Calculated properties

Crystal & Case & Method & Remark & Result \\
\hline
hydroxylated monoclinic ZrO2(-111), with 4.5 bridging OH per nm² & reaction O-H* + O-Zr(C5H5)(NMe2)2* → (O)2Zr(C5H5)(NMe2)* + HNMe2 (later ligand exchange; following O-H* + ZrCp(NMe2)3 → O-Zr(C5H5)(NMe2)2* + HNMe2; the grafted Zr is bonded to two O of the surface), 1.33 nm² cell & r2SCAN+rVV10 & this method missed its lab check on barriers; a higher saddle may lie on the way; may be largely strain & barrier height 0.83 eV; reverse activation energy from the adsorbed products 0.67 eV \\
otherwise H-covered Si(001)-2×1 & reaction SiHCl3(g) → SiCl3* + H* (dissociative adsorption; SiCl3 goes to the Si atom and H to the Ge atom) at the two atoms of one dimer (bare Si and bare Ge), 2.36 nm² cell & RPBE//r2SCAN+rVV10 & r2SCAN+rVV10 missed its lab check on barriers & activation energy with respect to the adsorbed reactant 0.81 eV; relative energy of the transition state (zero = separated reactants) 0.96 eV; energy barrier of the reverse step 2.10 eV; Ea,overall (largest energy increase from any state to a later one) 0.96 eV \\
amorphous SiO2 with 4.1 OH per nm² & reaction O-H* + Si(nPr)Cl3 → O-SiCl3* + C3H8 (first ligand exchange), 1.45 nm² cell & ωB97M-V//r2SCAN+rVV10 with a CCSD(T) cluster correction & r2SCAN+rVV10 missed its lab check on barriers; one patch of a glass that a learned potential made & activation energy with respect to the adsorbed reactant 2.31 eV; relative energy of the transition state (zero = separated reactants) 1.45 eV; reverse activation energy from the adsorbed products 3.26 eV; overall activation energy, largest rise from any state to a later one, with desorption included 2.31 eV \\
stepped 4H-SiC(0001) surface with bilayer steps, H-terminated except at the reaction site & reaction SiH3* → SiH2* + H* (decomposition of an adsorbed fragment; the group's H moves to a surface C atom that is two bonds from its site) at two neighbouring atoms of a step's edge (C-SiH3 and bare C), lateral cell area of 2.62 nm² & rev-vdW-DF2//r2SCAN+rVV10 & r2SCAN+rVV10 missed its lab check on barriers & barrier height 0.59 eV; energy barrier of the reverse step 1.37 eV \\
pristine (100) surface of TiN & reaction [C5H9O2]* + MoO2Cl2 → Cl* + [C5H9O2]MoO2Cl* at a full inhibitor layer of pivalic acid (bound by tBuCOOH → C5H9O2* + ½ H2; 3.9 per nm²), slab cell with a surface area of 1.78 nm² & optB88-vdW//r2SCAN+rVV10 & not checked against measurements; from a constrained structure, not a true saddle; its electronic state is in doubt; the adsorbed precursor is ionized, so this holds only at about one per cell; the reference layer relaxed to a lower form & energy barrier with respect to the adsorbed state 3.50 eV \\
clean (-111)-oriented slab of monoclinic HfO2 & etch step CF4(g) → CF3 (on 1 O) + F (on 1 Hf) (CF4 breaking its C-F bond), A = 1.31 nm² per surface cell & r2SCAN+rVV10 & not checked against measurements & reaction barrier with respect to the adsorbed reactant 2.00 eV; apparent activation barrier relative to the separated reactants 1.57 eV; Eb,rev 3.79 eV; Ea,overall (largest rise from any state to a later one) 2.00 eV \\
(001)-(2×1) surface of Si, clean away from the reaction site & reaction C2H5* → H* + C2H4(g) (β-hydride elimination; the group's β H atom goes to a surface Si atom that is two bonds from its site) at the two atoms of one dimer (Si-C2H5 and Si-H), lateral cell area of 2.36 nm² & RPBE//r2SCAN+rVV10 & not checked against measurements; a state with two lone dangling bonds may have a lower, spin-polarized form & barrier height 1.77 eV; reverse activation energy from the adsorbed products 0.43 eV; overall activation energy, largest rise from any state to a later one, with desorption included 1.77 eV \\
unpassivated InP(110) surface & etch step NF3(g) → F (on 1 In) + NF2 (on 1 P) (NF3 breaking its N-F bond), A = 1.47 nm² per surface cell & RPBE//r2SCAN+rVV10 & not checked against measurements & reaction barrier with respect to the adsorbed reactant 0.19 eV; apparent activation barrier relative to the separated reactants 0.36 eV; Eb,rev 1.86 eV; Ea,overall (largest rise from any state to a later one) 0.36 eV \\
Cu(100) with 3.9 I per nm² on its terrace & etch step *CuI + *I → CuI2(g) (the Cu is an adatom, and takes I from the terrace), 1.01 nm² cell & rev-vdW-DF2//r2SCAN+rVV10 & not checked against measurements & activation energy barrier 0.01 eV; reverse activation energy from the adsorbed products 0.03 eV \\
mixed OH- and H-terminated Ge(100)-(2×1), one of each on every dimer, OH all on one side of the dimer row & reaction O-H* + Ti(OiPr)4 → O-Ti(OiPr)3* + iPrOH (first ligand exchange), lateral cell area of 1.28 nm² & RPBE//r2SCAN+rVV10 & r2SCAN+rVV10 missed its lab check on barriers; crowded by its periodic images & activation energy with respect to the adsorbed reactant 0.57 eV; relative energy of the transition state (zero = separated reactants) 1.02 eV; reverse activation energy from the adsorbed products 0.33 eV \\
bare Pt(111) & etch step HBr(g) → Br (on 3 Pt) + H (on 1 Pt) (HBr breaking its H-Br bond), 1.07 nm² cell & r2SCAN+rVV10 & not checked against measurements; no saddle was found & activation barrier from the start of the path 0.00 eV \\
bare Co(0001) surface & reaction Mo(MeCp)(CO)2(NO) → Mo(MeCp)(CO)(NO)* + CO* (Mo(MeCp)(CO)2(NO) = dicarbonyl(methylcyclopentadienyl)(nitrosyl)molybdenum), slab cell with a surface area of 0.84 nm² & r2SCAN+rVV10 & this method missed its lab check on barriers; a higher saddle may lie on the way & energy barrier with respect to the adsorbed state 0.40 eV; ΔETS (vs. separated reactants) -2.85 eV \\
bare Ru(0001) surface & reaction C2H3O2* → C2H3O* + O* at a full inhibitor layer of acetic acid (bound by AcOH → C2H3O2* + ½ H2; 7.6 per nm²), slab cell with a surface area of 1.57 nm² & rev-vdW-DF2//r2SCAN+rVV10 & r2SCAN+rVV10 missed its lab check on layers' densities and losses; other bonds change too & activation energy Ea 2.71 eV \\
amorphous Al2O3 with 7.2 OH per nm², carrying the product of Mo(C6H6)2 → Mo(C6H6)* + C6H6 & reaction Mo(C6H6)* + H2 → MoH(C6H6)* + H* (with that H on an atom that held the fragment), 1.11 nm² cell & optB88-vdW//r2SCAN+rVV10 & not checked against measurements; a lower path may exist; one patch of a glass that a learned potential made; the precursor's own reaction is doubtful; the saddle may be that of another motion; the slab has a lower form & energy barrier with respect to the adsorbed state 1.99 eV; ΔETS (vs. separated reactants) 1.69 eV \\
bare Rh(111) surface & reaction O2 → O* + O* (dissociative adsorption), lateral cell area of 0.99 nm² & RPBE//r2SCAN+rVV10 & r2SCAN+rVV10 missed its lab check on barriers; its electronic state is in doubt; r2SCAN+rVV10's magnetism here may be an artefact & activation energy with respect to the adsorbed reactant 0.12 eV; relative energy of the transition state (zero = separated reactants) -0.77 eV; energy barrier of the reverse step 2.59 eV \\
a-Si3N4 with 4.3 NH2/nm² and 4.3 NH/nm² & reaction N-H* + Ru(EtCp)(dmpd) → N-Ru(EtCp)* + Hdmpd (Ru(EtCp)(dmpd) = (2,4-dimethylpentadienyl)(ethylcyclopentadienyl)ruthenium), slab cell with a surface area of 1.16 nm² & HSE06-D3(BJ)//r2SCAN+rVV10 & r2SCAN+rVV10 missed its lab check on barriers; crowded by its periodic images; its edge-sharing tetrahedra may be unusually reactive; one patch of a glass that a learned potential made; the saddle may be that of another motion; the slab has a lower form & energy barrier with respect to the adsorbed state 1.33 eV; ΔETS (vs. separated reactants) 0.24 eV \\
NH2/OH/NH-terminated amorphous Si2N2O (1.7, 3.4 and 3.4 groups/nm², respectively) & reaction Ru(tmm)(CO)3 → Ru(tmm)(CO)2* + CO (Ru(tmm)(CO)3 = tricarbonyl(trimethylenemethane)ruthenium), slab cell with a surface area of 1.18 nm² & rev-vdW-DF2//r2SCAN+rVV10 & r2SCAN+rVV10 missed its lab check on barriers; its edge-sharing tetrahedra may be unusually reactive; one patch of a glass that a learned potential made; the slab has a lower form & energy barrier with respect to the adsorbed state 1.67 eV; ΔETS (vs. separated reactants) 1.04 eV \\
bare monoclinic WO3(001) & etch step NF3(g) → 2 F (each on 1 W) + NF (on 1 O) (NF3 breaking its N-F bond), 1.08 nm² cell & r2SCAN+rVV10 & not checked against measurements & reaction barrier with respect to the adsorbed reactant 0.76 eV; apparent activation barrier relative to the separated reactants 0.25 eV; Eb,rev 2.48 eV; Ea,overall (largest rise from any state to a later one) 0.76 eV \\
clean α-MoO3(010) & ligand transfer O* + SF4 → O-SF3* + F*, which hands F to a top Mo atom (originally bonded to 6 O), A = 1.29 nm² per surface cell & r2SCAN+rVV10 & not checked against measurements; a lower path may exist; the slab may be too thin & reaction barrier with respect to the adsorbed reactant 0.69 eV; apparent activation barrier relative to the separated reactants 0.31 eV; Eb,rev 0.08 eV; Ea,overall (largest rise from any state to a later one) 0.69 eV \\